First-principles data

r2SCAN gives Sr2BiAlS5 [Cmc21] (remark: signs depend on the cell's orientation) a Pockels tensor component r51 of -4.71 pm/V, a Pockels tensor component r23 of -3.34 pm/V, a Pockels tensor component r33 of -1.82 pm/V, a Pockels tensor component r13 of -1.58 pm/V and a Pockels tensor component r42 of -0.39 pm/V.
r2SCAN predicts that Mg2SiO4 (magnesium orthosilicate) [Cmc21] (remark: signs depend on the cell's orientation) has a Pockels tensor component r23 of 1.81 pm/V, a Pockels tensor component r13 of 1.11 pm/V, a Pockels tensor component r51 of 0.40 pm/V, a Pockels tensor component r42 of 0.26 pm/V and a Pockels tensor component r33 of -0.12 pm/V.
r2SCAN predicts that cristobalite-type boron phosphate (remark: signs depend on the cell's orientation) has a Pockels tensor component r63 of -0.61 pm/V, a Pockels tensor component r41 of -0.61 pm/V, a Pockels tensor component r13 of -0.39 pm/V and a Pockels tensor component r51 of -0.28 pm/V.
r2SCAN gives CdZnSi2P4 [I-4] (remark: signs depend on the cell's orientation) a Pockels tensor component r41 of -2.87 pm/V, a Pockels tensor component r63 of -2.86 pm/V, a Pockels tensor component r51 of 0.08 pm/V and a Pockels tensor component r13 of 0.07 pm/V.
r2SCAN predicts that Ag2Al2SeS3 [C2] (remark: signs depend on the cell's orientation) has a Pockels tensor component r63 of 1.02 pm/V and a Pockels tensor component r22 of 0.16 pm/V.
r2SCAN and r2SCAN+rVV10 gives Sr2GeSe2S2 [Ama2] (remark: signs depend on the cell's orientation) a Pockels tensor component r13 of -3.06 pm/V, a Pockels tensor component r42 of 2.67 pm/V, a Pockels tensor component r51 of -2.58 pm/V, a Pockels tensor component r23 of 2.47 pm/V and a Pockels tensor component r33 of 1.02 pm/V.
r2SCAN gives Ag2InBS4 [I-4] (remark: signs depend on the cell's orientation) a Pockels tensor component r51 of 3.14 pm/V, a Pockels tensor component r41 of -3.02 pm/V, a Pockels tensor component r13 of 2.95 pm/V and a Pockels tensor component r63 of -2.25 pm/V.
r2SCAN gives In4P6N12S [Cm] (remark: signs depend on the cell's orientation) a Pockels tensor component r11 of -7.18 pm/V, a Pockels tensor component r21 of -4.24 pm/V, a Pockels tensor component r31 of -3.43 pm/V, a Pockels tensor component r51 of -3.09 pm/V, a Pockels tensor component r13 of -2.45 pm/V and a Pockels tensor component r62 of -1.20 pm/V.